{"formula": "monoclinic gallium oxide", "case": "N_i, neutral charge state, 1 unpaired electron, defect concentration 1 × 10²⁰ cm⁻³", "xc": "HSE06 (partly with r²SCAN force constants) + T-matrix and Boltzmann transport", "remark": "the same calculation in r2SCAN missed its lab check; leaves out scattering by the defect's spin or reorientation", "average inverse relaxation time for phonon-defect scattering at 1.5 THz [ns⁻¹]": 1.4, "average inverse relaxation time for phonon-defect scattering at 2 THz [ns⁻¹]": 5.6, "average inverse relaxation time for phonon-defect scattering at 3 THz [ns⁻¹]": 41, "average inverse relaxation time for phonon-defect scattering at 4 THz [ns⁻¹]": 69, "average inverse relaxation time for phonon-defect scattering at 6 THz [ns⁻¹]": 66}
{"formula": "cleavage of the Sc–O bond by aqueous HF2⁻ in the Sc(OH)2(H2O)-OSc(OH)2(H2O) cluster model of Sc2O3", "case": "3 additional explicit water molecules, 1 M etchant, pathway in which the metal first binds the incoming group", "xc": "PBE0-D3(BJ)/SMD//B3LYP-D4", "remark": "this method missed its lab check; the change with temperature is unreliable; the metal has fewer neighbors than in many solids, so may react far more easily than its film; the metal may hold too few waters; ωB97M-V's barriers on metals are below measured ones; forms with a further bridge, which can be much lower, were left out", "log10 of the pseudo-first-order Eyring rate constant per bond in s⁻¹ at 80 °C and 1 mol/L etchant": 5.4}
{"formula": "amorphous SiO2 with 1.4 free OH per nm²", "case": "etch step (*O)2SiF2 + HF(g) + HF(g) → (*O)SiF3 + *OH + HF(g) (HF breaking the Si-O back bond, with a second HF as the proton's relay; once the site has reacted with 1 HF), at the Si that starts bonded to F at 1.58, F at 1.58, O at 1.59 and O at 1.61 Å, whose 1.59 Å bond breaks, 1.45 nm² cell", "xc": "HSE06-D3(BJ)//r²SCAN+rVV10", "remark": "one patch of a glass that a learned potential made; one site of one small amorphous model; the surface is metastable, as it has a lower form", "calculated band gap of the thin slab before the reaction step, including surface states [eV]": 7.12, "position of the slab's highest filled level prior to reaction, with the vacuum level set to zero [eV]": -9.14, "vacuum-referenced lowest unoccupied eigenvalue of the slab prior to the step [eV]": -2.01}
{"formula": "titanium aluminide (TiAl)", "sg": "P4/mmm", "case": "isolated [110] wire in vacuum, 1.71 nm in diameter,, 4-atom-cell indexing, 40-atom axial period of stoichiometry Al20Ti20", "xc": "r2SCAN", "remark": "magnetic here, unlike the bulk, perhaps spuriously", "Fermi-level DOS per atom [states/(eV atom)]": 0.598}
{"formula": "wurtzite GaN", "sg": "P63mc", "case": "In on Ga's site next to Sc on Ga's site, charge 0, atom: In with 4 N at 2.10 to 2.11 Å, part of the defect", "xc": "HSE06 ΔSCF on r²SCAN geometries", "remark": "such values missed their lab check, which had only other elements", "ΔE_B(In 3d) relative to In_Ga (q = 0) [eV]": 0.01}
{"formula": "fluorinated monoclinic HfO2(-111) surface with 18.3 F atoms per nm²", "case": "one impact of a neutral 50 eV Ar atom, θ_in = 0°, aimed 0.1 Å from the topmost atom, here F, along a line 0.08 Å from F 1.8 Å above the top and 0.69 Å from Hf in the top level, surface at 0 K", "xc": "r²SCAN molecular dynamics", "remark": "not checked against measurements; one trajectory, not a mean", "kinetic energy of the reflected argon atom [eV]": 0.17, "scattered Ar energy normalized to its incident energy [%]": 0.3, "kinetic energy of the F ejected from the front [eV]": 19.17, "exit angle of the F ejected from the front (from the normal) [degrees]": 55, "exit angle of the scattered Ar from the surface normal [deg]": 30, "deflection angle of the reflected Ar from its incoming direction [deg]": 150}
{"formula": "4H-SiC(0001), with one H on each top Si atom", "case": "recoil ejection of SiH from the surface, kick 50° from the outward normal at a random open azimuth to the group SiH as a whole, which has 3 Si-C bonds to the surface and whose Si lies 1.49 Å below the highest atom, 0.98 nm² cell at 0 K, one trajectory after a recoil of 14.91 eV", "xc": "r²SCAN molecular dynamics", "upward displacement of the SiH after 105.82 fs [Å]": 3.51, "upward displacement of the SiH after 150.53 fs [Å]": 4.01, "upward displacement of the SiH after 213.66 fs [Å]": 4.51}
{"formula": "shorted thin-film capacitor of wurtzite-structured GaN(0001) with V-terminated VN(111) as top and bottom electrodes", "case": "8 cation planes thick, rock-salt VN strained to fit the film, single domain, at the interface that the polarization points away from", "xc": "r²SCAN+rVV10", "remark": "not checked against measurements; an interface reacted", "2D density of N(film)···V(electrode) close contacts [per nm²]": 34.2, "length of the shortest contact between nitrogen in the film and vanadium in the electrode [Å]": 1.94, "average N(film)–V(electrode) bond length [Å]": 2.08, "2D density of Ga(film)···V(electrode) close contacts [per nm²]": 27.7, "length of the shortest contact between gallium in the film and vanadium in the electrode [Å]": 2.44, "average Ga(film)–V(electrode) bond length [Å]": 2.77}
{"formula": "(10-10) face of AlN whose topmost Al atoms each carry one OH and whose topmost N atoms each carry one H", "case": "band of the Al-O stretch of O bonded to Al and Hf (mixed with the Hf-O stretch of O bonded to Al and Hf; one mode per cell) at the reacting site after the step O-H* + Hf(NMe2)4 → O-Hf(NMe2)3* + HNMe2, 0.9 nm² supercell", "xc": "rev-vdW-DF2", "remark": "the product may have lower forms", "vibrational frequency in the harmonic approximation [cm-1]": 864}
{"formula": "hafnium silicate (HfSiO4)", "sg": "I41/amd", "case": "Ti_Hf, charge +1, spin 1/2, about C1 symmetry, nucleus: O with 1 Si at 1.65 Å, 1 Ti at 2.08 Å and 1 Hf at 2.32 Å, 2.63 Å from the atom with the most spin", "xc": "HSE06", "smallest-magnitude principal value of the ¹⁷O hyperfine tensor [MHz]": -4.50, "intermediate-magnitude principal value of the ¹⁷O hyperfine tensor [MHz]": -4.73, "oxygen-17 hyperfine interaction tensor eigenvalue farthest from zero [MHz]": -17.2, "core contribution to the ¹⁷O Fermi contact term [MHz]": 3.29}
{"formula": "monoclinic zirconia", "sg": "P21/c", "case": "Ge_Zr–Si_Zr pair, minimum-energy configuration at every charge state", "xc": "HSE06", "remark": "the supercell may bias an open shell's anisotropy; not checked against measurements", "lowest principal value of the elastic dipole tensor for q = +1, E_F = E_VBM (positive = expansive) [eV]": -11.5, "P_2 (principal elastic dipole components ordered P_1 ≤ P_2 ≤ P_3, positive = expansive), q = +1, E_F = E_VBM [eV]": -7.6, "highest principal component of the elastic dipole tensor, P_max (charge state +1, Fermi level at the valence band maximum, positive for expansion of the host) [eV]": 2.8}
{"formula": "interstitial-type O defect near the boundary of non-crystalline HfO2 on non-crystalline In2O3", "case": "depth 2.5 Å in amorphous HfO2 measured from interface 1, bonds to 2 Hf and 1 O in the +2 charge state and to 3 Hf in the -2 state, Fermi energy at the VBM of a-In2O3, referenced to molecular O2", "xc": "HSE06", "remark": "one site in one model; not checked against measurements", "defect formation energy in charge state +1 [eV]": 0.20, "defect formation energy in charge state 0 [eV]": 0.83}